Calculated properties

IrPtAg2Cu6 in Pm by r²SCAN (remark: doubtful) → mixing energy relative to PtAgCu₃ and IrAgCu₃ in the R3m structure 2.737 meV/atom